## Al3Pt4ScLa2 (space group P-4m2, no. 115)
DFT (r2SCAN) results
density of states at the Fermi energy including spin-orbit interaction: 0.68 per eV per atom
cohesive energy with SOC: 5.47 eV per atom